Calculated properties

compound & system & functional & remark & net growth per cycle (GPC) of Co at 400 °C [atoms/nm²] & net growth per cycle (GPC) of Si at 400 °C [atoms/nm²] \\
\hline
thermal ALD, film: CoSi$_{2}$, starting surface: CoSi$_{2}$(110), mixed Co/Si termination, pulse sequence: Co(CO)$_{3}$(NO), Si$_{2}$Cl$_{6}$, H$_{2}$ & doses: 10 Pa for 2 s then 100 Pa for 10 s then 100 Pa for 10 s, with 5 s purges & a mean-field microkinetic model on r²SCAN+rVV10//rev-vdW-DF2 (worse than guessing on published processes) & this model missed its lab check; the model has no sink for the precursor's carbon, so any that stays limits growth; saturation is unsure, as dense layers rebuild the surface; no growth of CoSi2, with solid SiO2 favoured; that may be false, as this functional puts deposition too far uphill; not yet steady & 0.029 & 0.058 \\